{"compound": "Σ7(0001) twist GB in ruthenium containing interstitial oxygen at site 1", "method": "r2SCAN (CP2K, on a learned potential's structure)", "area-specific resistance (ASR) [fΩ m²]": 0.6077}
{"compound": "Mo Σ9(114) GB + S_i (site 1, 2× cell)", "method": "DFT-r2SCAN", "segregation energy per point defect [eV]": -2.66, "excess volume Vex [angstrom]": 0.538, "area-specific resistance (ASR) [fΩ m²]": 0.9584}
{"compound": "O hopping along Si⁰-Si³⁺-O at a Si(001)/SiO2 interface, model B (entry 4: Si-Si 2.36 Å, Si-O-Si 134°)", "method": "PET-MAD (a learned potential)", "total-energy change for the migration step [eV]": 5.88, "migration energy [eV]": 6.17}
{"compound": "gallium in place of germanium at site 13, coordinated to 8 Ti and 1 Si, inside the amorphous Ti0.50(Si,Ge)0.50 layer contacting the Si0.5Ge0.5 substrate (sample 3)", "method": "a tunnelling model on r2SCAN (VASP, relaxed)", "common logarithm of the specific contact resistance ρc in Ω·cm²": -9.01}